Simulation summary

Ti$_3$VO$_8$ (No. 21), -1% uniaxial deformation along [100] / PBE / max. atomic spin moment m$_s$: 0.838 Bohr magnetons
zinc indium selenide (ZnIn$_2$Se$_4$) (No. 227) / MACE-MPA-0 (machine-learned potential) / formation energy from the elements: -0.55 eV/atom